gaseous In(NHMe), name: (methylamido)indium
functional: G0W0@ωB97X-D3(BJ)//ωB97X-D3(BJ)
remark: not checked against measurements
binding energy of occupied level 2 (counted from the highest, with levels of like energy grouped): 8.5 eV
binding energy of occupied level 3 (counted from the highest, with levels of like energy grouped): 12.3 eV
binding energy of occupied level 4 (counted from the highest, with levels of like energy grouped): 13.8 eV
binding energy of occupied level 5 (counted from the highest, with levels of like energy grouped): 14.3 eV
binding energy of occupied level 6 (counted from the highest, with levels of like energy grouped): 15.5 eV
binding energy of occupied level 7 (counted from the highest, with levels of like energy grouped): 20.8 eV

gaseous AlMe(PH3), name: methyl(phosphine)aluminium
functional: G0W0@ωB97X-D3(BJ)//ωB97X-D3(BJ)
remark: not checked against measurements
binding energy of occupied level 2 (counted from the highest, with levels of like energy grouped): 10.4 eV
binding energy of occupied level 3 (counted from the highest, with levels of like energy grouped): 12.4 eV
binding energy of occupied level 4 (counted from the highest, with levels of like energy grouped): 13.4 eV
binding energy of occupied level 5 (counted from the highest, with levels of like energy grouped): 14.4 eV
binding energy of occupied level 6 (counted from the highest, with levels of like energy grouped): 21.4 eV
binding energy of occupied level 7 (counted from the highest, with levels of like energy grouped): 21.6 eV

gaseous InF2Cl, name: chlorodifluoroindium
functional: G0W0@ωB97X-D3(BJ)//ωB97X-D3(BJ)
remark: not checked against measurements
binding energy of occupied level 2 (counted from the highest, with levels of like energy grouped): 12.8 eV
binding energy of occupied level 3 (counted from the highest, with levels of like energy grouped): 13.6 eV
binding energy of occupied level 4 (counted from the highest, with levels of like energy grouped): 14.3 eV
binding energy of occupied level 5 (counted from the highest, with levels of like energy grouped): 14.8 eV
binding energy of occupied level 6 (counted from the highest, with levels of like energy grouped): 14.8 eV
binding energy of occupied level 7 (counted from the highest, with levels of like energy grouped): 16.5 eV

gaseous AlMe3(AsH3), name: (arsine)trimethylaluminium
functional: G0W0@ωB97X-D3(BJ)//ωB97X-D3(BJ)
remark: not checked against measurements
binding energy of occupied level 2 (counted from the highest, with levels of like energy grouped): 10.6 eV
binding energy of occupied level 3 (counted from the highest, with levels of like energy grouped): 13.1 eV
binding energy of occupied level 4 (counted from the highest, with levels of like energy grouped): 13.2 eV
binding energy of occupied level 5 (counted from the highest, with levels of like energy grouped): 13.4 eV
binding energy of occupied level 6 (counted from the highest, with levels of like energy grouped): 13.6 eV
binding energy of occupied level 7 (counted from the highest, with levels of like energy grouped): 14.2 eV